First-principles data

beta-Y<sub>2</sub>NCl<sub>3</sub> [C2/m] (at a temperature of 600 K) was studied in r2SCAN meta-GGA, where its phonon thermal conductivity along the a axis equals 0.69 W m⁻¹ K⁻¹, its LTC along the b-axis equals 3.6 W m⁻¹ K⁻¹ and its lattice part of the thermal conductivity along c equals 1.2 W m⁻¹ K⁻¹.
Within r²SCAN+SOC, electrons in Ca2BN2H [Pnma] is found to have a max. power factor/τ (T = 300 K) of 10 ×10¹⁰ W/(m K² s), a max. power factor/τ (T = 600 K) of 24 ×10¹⁰ W/(m K² s) and a max. power factor/τ (T = 900 K) of 34 ×10¹⁰ W/(m K² s).